DFT (r2SCAN) predicts that Si_i in zirconium dioxide (space group No. 29) has a distance between Si and its nearest neighbor O in the +4 charge state of 1.75 Å, a distance between Si and its nearest neighbor O in the +2 charge state of 1.72 Å and a distance between Si and its nearest neighbor O in the 0 charge state of 1.71 Å.